With r²SCAN, we obtain for Cs4AuSe [I41/amd] a product of resistivity and electron mean free path along the least favourable axis of 217 ×10⁻¹⁶ Ω m².

Calculations on InGa2Bi2 [P4/mbm] with r2SCAN+rVV10 yield an unsigned quadrupole coupling constant (QCC) of Ga of 2.94 MHz, a highest Ga NQR frequency of 1.62 MHz, a Vzz(Bi) of -23.7 ×10²¹ V/m², an asymmetry parameter of the electric field gradient at Bi of 0.43, an unsigned quadrupole coupling constant (QCC) of Bi of 242 MHz and a highest Bi NQR frequency of 39.7 MHz.

Calculations on Zr6GaSb2 [P-62m] with r²SCAN yield a bulk elastic modulus of 117 GPa.

With r2SCAN+U shifted to the HSE06 gap, we obtain for K2CuFeCl6 [Fm-3m] a zero-frequency electronic refractive index of 2.40, an ion-clamped dielectric constant of 5.76, a real part of the complex refractive index at 589 nm of 4.34, a direct absorption edge (α = 1 μm⁻¹) of 1.93 eV, a calculated absorption onset relative to the band gap of 0.33 eV and a direct absorption edge (α = 10 μm⁻¹) of 1.97 eV.

Calculations on Rb2MnGeI6 [P1] with r2SCAN+U+rVV10 yield a Vzz(Mn) of -1.44 ×10²¹ V/m², an asymmetry parameter of the electric field gradient at Mn of 0.29, an unsigned quadrupole coupling constant (QCC) of Mn of 11.5 MHz, a highest Mn NQR frequency of 3.39 MHz, a Vzz(Ge) of 9.04 ×10²¹ V/m² and an asymmetry parameter of the electric field gradient at Ge of 0.42.

With r2SCAN+rVV10, we obtain for Y8As3PTe4 [R-3m] an unscreened plasma frequency of 3.73 eV, a Fermi-surface rms average of vF of 6.05 ×10⁵ m/s, an electrical resistivity times electron MFP of 22.5 ×10⁻¹⁶ Ω m², a minimum plasma energy ħω_p of 2.80 eV, a largest intraband plasma frequency of 4.12 eV and a resistivity–mean free path product along the best axis of 18.7 ×10⁻¹⁶ Ω m².

Calculations on Mg2Ni2Ta2O9 [P-3c1] with HSE yield a calculated band gap Eg of 5.1 eV.

Calculations on La2InAl5 [Amm2] with r²SCAN yield a real part of the dielectric function at 633 nm of -7.7 and an imaginary part of the relative permittivity at 633 nm of 30.